Calculations on a defect pair of the H interstitial and a Ti-for-Hf substitution in ferroelectric orthorhombic hafnium dioxide (charge -3, spin 1, about C1 symmetry, nucleus: H with 2 Hf at 1.96 to 1.97 Å and 2 O at 2.15 to 2.17 Å, part of the defect, 2.62 Å from the atom with the most spin) with HSE06 (remark: the electron may be partly the host's own) yield a ¹H principal hyperfine coupling constant (smallest in magnitude) of -5.37 MHz, a ¹H A-tensor principal component of second-largest magnitude of -5.68 MHz and a ¹H HFC Azz (principal value of largest magnitude) of 7.38 MHz. Calculations on the reaction SiH2I2* → SiHI2* + H* on Si-terminated TaSi2(10-12) precovered with 7.9 CH3 per nm² (1.53 nm² cell) with harmonic transition-state theory on rev-vdW-DF2 (remark: this method missed its lab check on clean surfaces' barriers; the layer has a lower arrangement that the search missed; the surface itself rearranges; the saddle is mainly another motion than the bond's breaking) yield a log10 of the reactive sticking probability at 300 °C, assuming no blocking by the layer of -6.0. Calculations on Li on Zn's site next to interstitial Li in wurtzite ZnO [P63mc] (charge 0, atom: O with 2 Li at 1.95 to 1.96 Å and 3 Zn at 1.97 to 2.00 Å, 1.9 Å from the defect) with r2SCAN yield a ground-state Bader charge of O of -1.34 e and a change in O Bader charge relative to the perfect crystal of -0.07 e. Calculations on the reaction H2O* + F* → HF* + OH* on Pt(111) with harmonic transition-state theory on r²SCAN+rVV10//rev-vdW-DF2 (remark: the same calculation in rev-vdW-DF2 missed its lab check on barriers; a lower minimum than the products' lies just after the saddle; the saddle is mainly another motion than the bond's breaking) yield a log10(k_rev/s⁻¹) at 300 °C, per site at unit coverages of 12.7. With HSE06 ΔSCF on r²SCAN geometries, we obtain for a defect pair of a S-for-C substitution and a B-for-C substitution in 4H-silicon carbide (4H polytype, charge -1, on the C site with 4 Si at 1.88 to 1.90 Å and the C site with 4 Si at 1.89 Å, atom: B with 4 Si at 1.87 to 1.92 Å, part of the defect) (remark: such values missed their lab check, which had only other elements) a B 1s binding energy minus that of boron substituting for silicon in charge state -1 of -3.66 eV. With DD-PBE0 on HSE06 geometries, we obtain for a defect pair of an Y-for-Al substitution and a Ca-for-Al substitution in wurtzite aluminum nitride [P63mc, no. 186] (charge +1, spin 1, about Cs symmetry, nucleus: N with 4 Al at 1.85 to 1.90 Å, 2.79 Å from the atom with the most spin, mean of 2 alike) a ¹⁴N isotropic hyperfine coupling constant of 1.91 MHz, a ¹⁴N anisotropic hyperfine constant b (A∥ = a + 2b) of 1.81 MHz and a net unpaired spin inside the atomic Voronoi polyhedron of 0.063 electrons. With rev-vdW-DF2, we obtain for the band of the Ge-O stretch of OH bonded to Ge (one mode per cell) at the reacting site before the step Ge-O-H* + HfCl4 → Ge-O-HfCl3* + HCl (earlier: GeCl4 binds at O-H and loses Cl as HCl, then H2O replaces the grafted group's Cl with OH, releasing HCl (three times)) on α-cristobalite SiO2(101) with 4.9 single silanols per nm² (1.6 nm² cell) (remark: not checked against measurements) an IR band intensity per simulation cell (electric field along the surface normal) of 0.2 km/mol. With r²SCAN-D4//ωB97X-D3(BJ), we obtain for the gas-phase protolysis Pt(CH3)(cod)(OH) + H2O → Pt(cod)(OH)2 + CH4 (cod: 1,5-cyclooctadiene) (remark: the same calculation in ωB97M-V missed its lab check on activation energies) an activation enthalpy at 298 K relative to the separated reactants on the singlet surface of 142.5 kJ/mol. Calculations on the Ge_2Si≡Ge• defect near the interface of SiO2 on unstrained Si0.25Ge0.75(001) (0.5 Å into the Si0.25Ge0.75 from interface 2, total charge 0, reaction: Ge• + HCl → Ge-Cl + H) with r²SCAN+rVV10 (remark: one path at one site in one model; a route with other bond changes is lower; not checked against measurements) yield a forward reaction barrier of 1.21 eV and an ETS − EFS of 0.07 eV. Calculations on a defect pair of a Se-for-As substitution and a Cu-for-Ga substitution in ZB gallium(III) arsenide (most stable geometry for each charge state) with DD-r²SCAN yield a P_min (q = 0), lowest principal value of the elastic dipole tensor Pij (P > 0 for expansion) of -5.3 eV, a middle principal value of the elastic dipole tensor Pij at q = 0 (positive = expands the crystal) of 0.5 eV and a highest principal component of the elastic dipole tensor, P_max (charge state 0, positive for expansion of the host) of 0.6 eV. Calculations on the F interstitial in hexagonal zirconium (Zr) [P63/mmc, no. 194] (ground-state configuration, F adjacent to 6 Zr) with r2SCAN yield a shortest fluorine-zirconium distance of 2.36 Å and a distance from F to the nearest ideal Zr lattice site of 2.27 Å. With ωB97M-V/SMD//B3LYP-D4, we obtain for the aqueous cleavage of the Ti-N bond of Ti(NH2)3-NHTi(NH2)3 (a cluster model of a nitrogen-rich nitride of Ti) by water (extra explicit H2O: 3, medium: pure water, reaction: hydrolysis) (remark: this method missed its lab check; includes the metal's uptake of water; the metal may hold too few waters; forms with a further bridge, which can be much lower, were left out) a ΔG of the reactant complex vs. separated reactants (25 °C) of -389.3 kJ/mol and an activation free energy ΔG‡ for breaking the Ti-N bond at 25 °C (referenced to infinitely separated reactants) of -359.4 kJ/mol. With r²SCAN+rVV10, we obtain for a single cobalt adatom on the (111) surface of iridium with quarter-monolayer oxygen coverage (remark: functionals disagree on its spin; the added element's arrangement is assumed) a d_min(adatom–Ir) at the saddle point of the lowest-energy hopping path of 2.41 Å, an adatom height at the transition state of the easiest hop, relative to the clean surface's outermost atom of 0.79 Å, a Bader charge at the saddle point of the lowest-barrier hop of 0.58 e and a magnitude of the adatom's Hirshfeld spin moment at the transition state of the lowest-barrier hop of 2.26 Bohr magnetons. Calculations on cubic ruthenium metal (Ru) [Fm-3m, no. 225] (pure shear stress on the (001) plane in the [100] direction) with r2SCAN (remark: past the first instability in r2SCAN) yield a normal strain εn across the shear plane at γ = 22.8% of 7.1 %, a normal strain εn across the shear plane at γ = 23.6% of 7.7 % and a normal strain εn across the shear plane at γ = 24.5% of 8.4 %. Calculations on Se on Si's site next to interstitial Ni in diamond cubic Si [Fd-3m] (net spin 1 μB at charge +1 and 0 μB at charge 0) with DD-r²SCAN (remark: such values missed their lab check) yield a vertical emission energy for radiative capture of an electron by the defect in charge state +1 of 0.36 eV, a vertical excitation energy from the defect level to the CBM, initial charge state 0 of 0.45 eV, a vertical emission energy for radiative capture of a hole by the defect in charge state 0 of 0.70 eV and a Franck-Condon photoionization energy for hole release from charge +1 of 0.79 eV. With CCSD(T)//ωB97X-D3(BJ), we obtain for the gas-phase protolysis W(CH3O)F5 + CH3OH → W(CH3O)2F4 + HF (remark: the same calculation in ωB97M-V missed its lab check on transition metals' reaction enthalpies) an enthalpy change of the reaction at 298 K of -15.9 kJ/mol. With PBEsol on r²SCAN geometries, we obtain for Zr on Mo's site in Mo3Al [Pm-3n] (rich limits set by the pure elements or spontaneous vacancies, ignoring other compounds) (remark: not checked against measurements) a solution energy of Zr under Mo-rich conditions, relative to bulk Zr of 0.22 eV and a solution energy of Zr under Al-rich conditions, relative to bulk Zr of -0.09 eV. With r²SCAN-D4//ωB97X-D3(BJ), we obtain for the gas-phase reaction SiF2I2 + HI → SiFI3 + HF (remark: the same calculation in ωB97M-V missed its lab check on activation energies) an activation enthalpy at 298 K relative to the separated reactants on the singlet surface of 161.0 kJ/mol. Calculations on Rh(cyclo-C(CH2)CHCHCHCH)* → Rh* + cyclo-C(CH2)CHCHCHCH* on Rh(100) with harmonic transition-state theory on optB88-vdW//rev-vdW-DF2 (remark: the same calculation in rev-vdW-DF2 missed its lab check on barriers; an adsorbate's ring lies on the surface, and has nearly left its metal) yield a log10 of the rate constant of the forward reaction in s⁻¹ at 200 °C of 5.1, a log10 of the rate constant of the forward reaction in s⁻¹ at 300 °C of 6.4 and a log10 of the rate constant of the forward reaction in s⁻¹ at 400 °C of 7.3. With r2SCAN, we obtain for a Rh-for-N substitution in hexagonal tantalum mononitride (TaN) [P-6m2, no. 187] a QTAIM atomic charge q(Rh) of -1.09 e, an atomic magnetic moment of rhodium of 0 Bohr magnetons, an Ω_rel of 15.3 Å3, a shortest rhodium-tantalum distance of 2.38 Å and a shortest rhodium-nitrogen distance of 2.94 Å. With harmonic transition-state theory on RPBE//rev-vdW-DF2, we obtain for the dissociation of adsorbed H2O into adsorbed OH and H on Br-precovered Mo(321) (7.2 Br atoms per nm²) (surface cell area 1.11 nm²) (remark: any barrier to entering the layer is left out) a log10 of the reactive sticking probability at 300 °C, assuming no blocking by the layer of -6.8. Calculations on one O atom captured by the Nb monovacancy in hexagonal niobium disilicide (NbSi2) [P6222, no. 180] (vacancy creation plus O insertion beside 3 Si, H2O dissociating to supply O and give off H2, removed Nb at the pure element's chemical potential) with RPBE on rescaled r²SCAN geometries (remark: not checked against measurements) yield an energy of solution ΔE_sol (ZPE not included) of 4.52 eV and a ZPE-corrected solution energy (ZPE from r2SCAN) of 4.30 eV. With PBEsol on rescaled r²SCAN geometries, we obtain for a free-standing 1.73 nm thick (100) film of NbAs [I41md] (10 atomic layers) (remark: functionals differ widely on its moments) a N(EF) of 0.393 states/(eV atom). Calculations on a Zn atom (neighbours O at 1.93, 1.99 and 2.06 Å; nearest metal Ga at 2.86 Å; 2.28 Å from the defect) with the most spin in its sphere at an O vacancy holding one H (charge 0; as H on metal; the missing O was bonded to 2 Ga and 1 Zn; nearest metals Ga at 1.7 Å, Ga at 1.9 Å, Zn at 2.3 Å, Zn at 3.0 Å and Zn at 3.3 Å) in amorphous Ga-Zn-O with Ga:Zn = 1:1 with r2SCAN (remark: not checked against measurements; a learned potential made the glass; it may ionize in a larger cell; the isotropic part lacks core polarization; this form is never the stable one in HSE06) yield a Fermi contact term a_iso for ⁶⁷Zn of 353 MHz, a smallest-magnitude principal value of the ⁶⁷Zn hyperfine tensor of 343 MHz, a ⁶⁷Zn hyperfine tensor eigenvalue of second-largest magnitude of 345 MHz and a ⁶⁷Zn hyperfine tensor eigenvalue of greatest magnitude of 372 MHz.